DFT results

Compound & Theory & Remark & Work of separation [J/m²] \\
\hline
P63/mmc Tc(10-11) on Pbcn Rh2O3(100) & r²SCAN+rVV10 & this method failed a lab check: work of separation & 3.88 \\